Calculated properties

We ran r2SCAN on r2SCAN+rVV10 geometries on the reaction Si-O + H2S → Si-SH + H-O of one molecule with one Si-O bond in methyl-terminated OSG (SiCOH) with Me/Si ≈ 0.67 (Si27C18O45H54 cell) (one representative site, d(Si–O) = 1.62 Å, ∠Si–O–Si = 139°, attacked Si bound to 4 O, leaving O to 2 Si) (remark: not checked against measurements; the glass is a bond-switching model) and found that its ΔE(free molecule + empty glass → pre-reaction complex) is -0.12 eV.
We ran r2SCAN on r2SCAN+rVV10 geometries on the reaction Si-N + H2 → Si-H + H-N of one molecule with one Si-N bond in hydrogenated amorphous silicon carbonitride (SiCN:H) with 39% H (modelled as Si36N22C28H54) (at one 1.78 Å bond picked as typical, with the attacked Si bonded to 3 N and 1 C, and the leaving N to 3 Si at angles of 120° and 125° to the bond) (remark: not checked against measurements; the glass is a bond-switching model) and found that its ΔE(free molecule + empty glass → pre-reaction complex) is 0.03 eV.